DFT results

r²SCAN on r²SCAN+rVV10 geometries predicts that a free-standing (110) film of 8 cation layers cut from monoclinic (P21/c) Hf0.5Zr0.5O2 (Hf and Zr in alternate planes, with 1 NH3 taken up on each face per 38 Å² cell) (remark: not checked against measurements; sensitive to the arrangement of H) has a magnitude of the difference between its faces' vacuum levels of 0.17 eV.